Calculated properties

According to r2SCAN+SOC, tetragonal Ti4MoPd3 in P4/mmm, tetragonal has a density of states within about 0.2 eV of the Fermi level of 1.102 states/eV per atom. According to r²SCAN, rhombohedral Zr2InN in R-3m, rhombohedral (remark: without LO-TO splitting) has a highest zone-center phonon of 508 cm⁻¹. At the r²SCAN level, trigonal Rh2In3 in P-3m1, trigonal (-2.4% uniaxial deformation along [0001]) shows a volume of 19 Å³ per atom. According to revTPSS, tetragonal W2IrNi in P4/mmm, tetragonal has a density of states within about 0.2 eV of the Fermi level of 0.837 states/eV per atom and a mean Fermi velocity of 4.084 10⁵ m/s. At the HSE06 level, tetragonal Zn3Cu in I4/mmm, tetragonal shows a volume of 14 Å³ per atom. According to PBEsol, hexagonal YTlSSe in P-6m2, hexagonal (uniaxial strain ∥ [0001]: -3.6%, transverse dimensions constant) has a lowest optical phonon at the zone centre (negative if imaginary) of 41.44 cm⁻¹, a mean electronic relative permittivity of 8.440, a long-wavelength refractive index (mean over directions) of 2.905 and a birefringence (extraordinary less ordinary index) of 0.120. At the HSE06 level, cubic Mo3Rh in Pm-3n, cubic shows a formation energy of 0.1 eV per atom. At the r²SCAN level, Sr4Mn4SnGe3 in I4mm (remark: not the ground state) shows a calculated band gap of 0.0 eV. According to PET-OMat-S (machine-learned potential), InAl3SbAs3 in P3m1 (-1.5% biaxial strain in the (10-10) plane) has a volume of 26 Å³ per atom. According to PET-OMat-S (machine-learned potential), rhombohedral Al5As2Bi3 in R3m, rhombohedral has a bulk modulus of 47 GPa. According to PET-OMat-S (machine-learned potential), orthorhombic KRbCrH5 in Pmmm, orthorhombic (remark: not the ground state) has a formation energy of -0.1 eV per atom. According to r2SCAN+D3(BJ), In2Ga3P2As3 in Imm2 (remark: doubtful: it includes the strain energy of another functional's geometry) has a formation energy of -0.4 eV per atom. According to rev-vdW-DF2, orthorhombic Li4AgNI2 in Immm, orthorhombic (remark: without LO-TO splitting) has a highest zone-center phonon of 595 cm⁻¹. According to HSE06, orthorhombic InSn2 in Pnnm, orthorhombic has a calculated band gap of 0.0 eV. According to PBEsol, BaRu2Sn2 in I4/mmm has a density of states within about 0.2 eV of the Fermi level of 0.447 states/eV per atom, a shear modulus (Hill average) of 35.24 GPa, a Young's modulus (Hill average) of 91.49 GPa, an elastic constant C11 of 140.9 GPa, an elastic constant C12 of 53.83 GPa and an elastic constant C13 of 52.74 GPa. According to revPBE0, PtS in P42/mmc (+2.25% shear strain between [110] and [001]) has a calculated band gap of 2.4 eV. Experimentally, unstrained PtS (P42/mmc) has an optical gap of 0.8 eV (300 K, direct).